Calculated properties

Formula; Case; Theory; Remark; NQCC C_Q for ¹⁷O [MHz]
a-InGaZnO4 (low density, 5.24 g/cc); "O atom (bonded to 2 In and 1 Ga; 3.28 Å from the defect) at interstitial H (charge +1; as a hydroxyl; nearest metals Zn at 2.4 Å, In at 2.6 Å, In at 2.9 Å, In at 3.1 Å and Ga at 3.2 Å)"; HSE06 on r2SCAN geometries; "such values missed their lab check; a learned potential made the glass"; 5.69